DFT results

| Crystal | Space group | Case | Method | Result |
|---|---|---|---|---|
| InGaSSe | - | As substituting for S in a sheet, 1 in 9 | PBEsol | lattice constant a 3.802 angstrom; distance between the outermost atomic planes 5.077 angstrom; average distance from the dopant site to its 3 nearest neighbors 2.457 angstrom; per-atom area change ΔA/A0 1.374 % |
| Nb2MoCo9 | R3m, #160 | - | PBEsol | ΔHf -0.19 eV atom⁻¹ |
| Si6GeC5 | P31m, #157 | bismuth on the silicon site (BiSi) (site 2 of 3), 5.56% Bi | r2SCAN | M_tot per cell 0.925 Bohr magnetons; maximum site-projected spin moment 0.147 Bohr magnetons |
| Cu6GaSn | P-6m2 | - | PET-OMat-S (machine-learned potential) | elastic stiffness constant C44 49.37 GPa; polycrystalline Poisson's ratio ν (Hill average) 0.341; longitudinal sound speed in the polycrystalline material 4.371 km/s; polycrystalline transverse sound velocity 2.147 km/s; Debye characteristic temperature from elastic data 301.2 K |